Formula & System & Theory & Remark & Quadrupole coupling C_Q of ¹¹⁵In [MHz] & Field-gradient asymmetry η \\
\hline
low-density amorphous InGaZnO$_4$ (5.53 g/cm³) & In atom (neighbours O at 2.05, 2.08, 2.13, 2.20 and 2.26 Å; nearest metal Zn at 3.10 Å; 2.15 Å from the defect) at an O vacancy (charge +2; the missing O was bonded to 2 In, 1 Ga and 1 Zn; nearest metals Ga at 2.0 Å, Zn at 2.0 Å, In at 2.2 Å, In at 2.7 Å and In at 2.8 Å) & LAK on r²SCAN geometries & such values missed their lab check, which had only other elements; a learned potential made the glass & 269 & 0.79 \\